Calculations on the reaction Ru(PhEt)(Et-chd) → Ru(PhEt)* + Et-chd (Ru(PhEt)(Et-chd) = (1-ethyl-1,4-cyclohexadiene)(ethylbenzene)ruthenium) on OH-terminated amorphous Al2O3 (7.2 OH nm⁻²) (1.11 nm² cell, gas at 10 Pa) with transition-state theory on optB88-vdW//r²SCAN+rVV10 (remark: r2SCAN+rVV10 missed its lab check on sticking probabilities; a lower path may exist; an upper limit; from a constrained structure, not a true saddle; one patch of a glass that a learned potential made; the slab has a lower form; with estimated vibrations) yield a log10 of the net rate per site in s⁻¹, ignoring competing reactions (150 °C) of -19.4, a log10 of the net rate per site in s⁻¹, ignoring competing reactions (250 °C) of -14.7, a log10 of the net rate per site in s⁻¹, ignoring competing reactions (350 °C) of -12.4 and a log10 of the net rate per site in s⁻¹, ignoring competing reactions (450 °C) of -10.7.
Calculations on the reaction Ru(PhEt)(Et-chd) → Ru(PhEt)* + Et-chd* (Ru(PhEt)(Et-chd) = (1-ethyl-1,4-cyclohexadiene)(ethylbenzene)ruthenium) at a full inhibitor layer of pyridine (bound by pyridine → C5H4N* + ½ H2; 4.5 per nm²) on clean (100) surface of TiN (1.78 nm² cell, gas at 10 Pa) with transition-state theory on rev-vdW-DF2//r²SCAN+rVV10 (remark: not checked against measurements; a structure isn't fully relaxed; a surface atom is drawn up, over an unknown barrier; from a constrained structure, not a true saddle; its electronic state is in doubt; the final products' energy is unknown; with estimated vibrations) yield a log10 of the net rate per site in s⁻¹, ignoring competing reactions (150 °C) of -80.7, a log10 of the net rate per site in s⁻¹, ignoring competing reactions (250 °C) of -65.5 and a log10 of the net rate per site in s⁻¹, ignoring competing reactions (350 °C) of -55.2.
With transition-state theory on optB88-vdW//r²SCAN+rVV10, we obtain for the reaction MeSO3H → O3SMe* + H* (by O-H scission; MeSO3H = methanesulfonic acid) on bare W(110) (1.13 nm² cell, gas at 10 Pa) (remark: r2SCAN+rVV10 missed its lab check on sticking probabilities; a lower, reacted state exists; an upper limit; no saddle was found) a log10 of the net rate per site in s⁻¹, ignoring competing reactions (150 °C) of 4.4, a log10 of the net rate per site in s⁻¹, ignoring competing reactions (250 °C) of 4.4, a log10 of the net rate per site in s⁻¹, ignoring competing reactions (350 °C) of 4.3 and a log10 of the net rate per site in s⁻¹, ignoring competing reactions (450 °C) of 4.3.
Calculations on the reaction [C5H7O2]* + Ru(tmm)(CO)3 → [C5H7O2]Ru(tmm)(CO)2* + CO (Ru(tmm)(CO)3 = tricarbonyl(trimethylenemethane)ruthenium) at a full inhibitor layer of acetylacetone (enol) (bound by Hacac → C5H7O2* + ½ H2; 2.7 per nm²) on bare cobalt(0001) (1.47 nm² cell, gas at 10 Pa) with transition-state theory on rev-vdW-DF2//r²SCAN+rVV10 (remark: not checked against measurements; an unconfirmed saddle; the separated products may be too high; with estimated vibrations) yield a log10 of the net rate per site in s⁻¹, ignoring competing reactions (150 °C) of -20.9, a log10 of the net rate per site in s⁻¹, ignoring competing reactions (250 °C) of -17.2 and a log10 of the net rate per site in s⁻¹, ignoring competing reactions (350 °C) of -14.6.
Calculations on the reaction Si-H* + PH3 → Si-PH2* + H2 on Si(100)-(2×1), with one H on each dimer atom (1.18 nm² cell, gas at 10 Pa) with transition-state theory on rev-vdW-DF2//r²SCAN+rVV10 (remark: this method missed its lab check on sticking probabilities; with estimated vibrations) yield a log10 of the net rate per site in s⁻¹, ignoring competing reactions (150 °C) of -20.6, a log10 of the net rate per site in s⁻¹, ignoring competing reactions (250 °C) of -16.4, a log10 of the net rate per site in s⁻¹, ignoring competing reactions (350 °C) of -13.5 and a log10 of the net rate per site in s⁻¹, ignoring competing reactions (450 °C) of -11.4.
With transition-state theory on optB88-vdW//r²SCAN+rVV10, we obtain for the reaction MoCl5 → MoCl4* + Cl* at a full inhibitor layer of aniline (bound by aniline → C6H6N* + H*; 2.7 per nm²), less one molecule per cell, on NiSi(010) without adsorbates, in the Pnma convention that takes b as the shortest axis (1.13 nm² cell, gas at 10 Pa) (remark: not checked against measurements; an upper limit; other bonds change too; the slab has a lower form; with estimated vibrations) a log10 of the net rate per site in s⁻¹, ignoring competing reactions (250 °C) of 4.1, a log10 of the net rate per site in s⁻¹, ignoring competing reactions (400 °C) of 4.1 and a log10 of the net rate per site in s⁻¹, ignoring competing reactions (550 °C) of 4.0.
Calculations on the reaction N-H* + Mo(MeCp)(CO)2(NO) → N-Mo(CO)2(NO)* + MeCpH (Mo(MeCp)(CO)2(NO) = dicarbonyl(methylcyclopentadienyl)(nitrosyl)molybdenum) on AlN(0001) with 3/4 ML NH2 and 1/4 ML NH3 on the top-layer Al atoms (1.00 nm² cell, gas at 10 Pa) with transition-state theory on ωB97M-V//r²SCAN+rVV10 (remark: r2SCAN+rVV10 missed its lab check on sticking probabilities; a higher saddle may lie on the way; the polar slab has an unscreened field; with estimated vibrations) yield a log10 of the net rate per site in s⁻¹, ignoring competing reactions (150 °C) of -31.7, a log10 of the net rate per site in s⁻¹, ignoring competing reactions (250 °C) of -25.9, a log10 of the net rate per site in s⁻¹, ignoring competing reactions (350 °C) of -21.9 and a log10 of the net rate per site in s⁻¹, ignoring competing reactions (450 °C) of -19.0.
With transition-state theory on r²SCAN+rVV10, we obtain for the reaction O-H* + RuO4 → O-RuO3(OH)* on α-cristobalite SiO2(101) with 4.9 single silanols per nm² (1.63 nm² cell, gas at 10 Pa) (remark: this method missed its lab check on sticking probabilities; the product can fall back, so it assumes a further step that takes 1 s) a log10 of the net rate per site in s⁻¹, ignoring competing reactions (150 °C) of -19.3, a log10 of the net rate per site in s⁻¹, ignoring competing reactions (250 °C) of -18.0, a log10 of the net rate per site in s⁻¹, ignoring competing reactions (350 °C) of -17.1 and a log10 of the net rate per site in s⁻¹, ignoring competing reactions (450 °C) of -16.4.